First-principles data

clean, dimerized Si<sub>0.5</sub>Ge<sub>0.5</sub>(100) with p(2x2) dimer buckling, surface Ge atom (bonded to 2 Si and Ge, and to F of the adsorbate; 0.5 Å below the adsorbate-free surface's top heavy atom) beside reacted SF6 (split into F3S (on Ge), F (on Ge) and 2 × F (on Si)), adsorbed at an areal density of 0.82/nm² by r2SCAN+rVV10 (remark: one random arrangement of the alloy; other products may be lower) => shortest bond length Ge-Si 2.41 Å, longest bond length Ge-Si 2.47 Å, bond length Ge-Ge 2.44 Å, bond length Ge-F (to the adsorbate) 1.75 Å